{"formula": "cadmium-doped SiGe (F-43m) with a dopant concentration of 3.7×10²⁰ atoms/cm³ (1.56% of the germanium replaced)", "case": "ordered alloy phase, periodic dopants in the neutral charge state, undoped r2SCAN lattice vectors, spin-orbit effects omitted", "xc": "DFT (r2SCAN)", "remark": "not checked against measurements; its carriers are neither clearly free nor bound", "energy of the conduction valley at L relative to the band edge (undoped host) [eV]": 0.421, "change on doping in the energy of the conduction valley at L relative to the band edge [eV]": -0.007}
{"formula": "GaSb (F-43m) with Te on 1.56% of the Sb sites (2.7×10²⁰ cm⁻³)", "case": "periodic array of neutral dopants, at the undoped r2SCAN+rVV10 lattice, no spin-orbit coupling", "xc": "LAK on r2SCAN geometries", "remark": "not checked against measurements", "energy of the conduction valley at L relative to the band edge (undoped host) [eV]": 0.129, "change on doping in the energy of the conduction valley at L relative to the band edge [eV]": 0.043, "energy of the conduction valley at 0.81 of the way from Γ to X relative to the band edge (undoped host) [eV]": 0.464, "change on doping in the energy of the conduction valley at 0.81 of the way from Γ to X relative to the band edge [eV]": 0.039}
{"formula": "scandium-doped GaAs (F-43m) with a dopant concentration of 3.4×10²⁰ atoms/cm³ (1.56% of the gallium replaced)", "case": "periodic dopants in charge state q = 0, undoped lattice parameters from r2SCAN, w/o SOC", "xc": "DFT (r2SCAN)", "remark": "not checked against measurements", "energy of the conduction valley at L relative to the band edge (undoped host) [eV]": 0.410, "change on doping in the energy of the conduction valley at L relative to the band edge [eV]": -0.012}
{"formula": "GaSb (space group F-43m) doped with Cd to 1.1×10²¹ cm⁻³ (6.25% substitution of Ga)", "case": "periodic doping, neutral charge state, lattice vectors held at pristine r2SCAN+rVV10 values, SOC off", "xc": "DFT (r2SCAN)", "remark": "not checked against measurements", "energy of the conduction valley at L relative to the band edge (undoped host) [eV]": 0.195, "change on doping in the energy of the conduction valley at L relative to the band edge [eV]": -0.016, "energy of the conduction valley at 0.81 of the way from Γ to X relative to the band edge (undoped host) [eV]": 0.559, "change on doping in the energy of the conduction valley at 0.81 of the way from Γ to X relative to the band edge [eV]": -0.018}
{"formula": "ZnTe (space group F-43m) doped with Na to 1.1×10²¹ cm⁻³ (6.25% substitution of Zn)", "case": "periodic doping, neutral charge state, lattice vectors held at pristine r2SCAN+rVV10 values, SOC off", "xc": "HSE06 on r2SCAN geometries", "remark": "not checked against measurements", "energy of the conduction valley at L relative to the band edge (undoped host) [eV]": 0.398, "change on doping in the energy of the conduction valley at L relative to the band edge [eV]": -0.015}
{"formula": "vanadium-doped SiGe (F-43m) with a dopant concentration of 7.3×10²⁰ atoms/cm³ (3.12% of the silicon replaced)", "case": "ordered alloy phase, periodic dopants in the neutral charge state, undoped r2SCAN lattice vectors, spin-orbit effects omitted", "xc": "TASK on r2SCAN geometries", "remark": "not checked against measurements", "energy of the conduction valley at L relative to the band edge (undoped host) [eV]": 0.541, "change on doping in the energy of the conduction valley at L relative to the band edge [eV]": -0.002}
{"formula": "ZnTe (F-43m) with Cl on 3.12% of the Te sites (5.6×10²⁰ cm⁻³)", "case": "periodic array of neutral dopants, at the undoped r2SCAN+rVV10 lattice, no spin-orbit coupling", "xc": "DFT (r2SCAN)", "remark": "not checked against measurements; its carriers are neither clearly free nor bound", "energy of the conduction valley at L relative to the band edge (undoped host) [eV]": 0.355}
{"formula": "SiGe (F-43m) with S on 3.12% of the Ge sites (7.3×10²⁰ cm⁻³)", "case": "ordered alloy, periodic array of neutral dopants, at the undoped r2SCAN lattice, site symmetry -43m, no spin-orbit coupling", "xc": "LAK on r2SCAN geometries", "remark": "not checked against measurements; another form is close in energy, and other methods may prefer it; its carriers are neither clearly free nor bound", "energy of the conduction valley at L relative to the band edge (undoped host) [eV]": 0.451}
{"formula": "SiGe:V (F-43m, [V] = 1.5×10²¹ cm⁻³, 6.25% of the Ge sublattice)", "case": "ordered alloy phase, periodic dopants in the neutral charge state, undoped r2SCAN lattice vectors, spin-orbit effects omitted", "xc": "TASK on r2SCAN geometries", "remark": "not checked against measurements", "energy of the conduction valley at L relative to the band edge (undoped host) [eV]": 0.541}
{"formula": "zirconium-doped GaAs (F-43m) with a dopant concentration of 3.4×10²⁰ atoms/cm³ (1.56% of the gallium replaced)", "case": "periodic dopants in charge state q = 0, undoped lattice parameters from r2SCAN, w/o SOC", "xc": "LAK on r2SCAN geometries", "remark": "not checked against measurements", "energy of the conduction valley at L relative to the band edge (undoped host) [eV]": 0.271, "change on doping in the energy of the conduction valley at L relative to the band edge [eV]": -0.008}